{"formula": "amorphous SiO2 with 4.1 OH per nm²", "case": "reaction O-H* + TaCl5 → O-TaCl4* + HCl at a full inhibitor layer of (dimethylamino)trimethylsilane (bound by SiMe3(NMe2) + H* → SiC3H9* + C2H7N; 2.8 per nm²), less one molecule per cell,, 1.45 nm² cell", "xc": "r2SCAN+rVV10", "remark": "not checked against measurements; one patch of a glass that a learned potential made; the slab has a lower form", "transition-state energy (relative to the separated reactants) [eV]": 0.00, "activation barrier (from the adsorbed state) [eV]": 0.85, "shift of the transition-state energy by the inhibitor (inhibited less uninhibited surface, each at its best site) [eV]": 0.42, "reaction energy (from the separated reactants to the adsorbed products) [eV]": -0.52, "reaction energy (from the separated reactants to the separated products) [eV]": -0.05}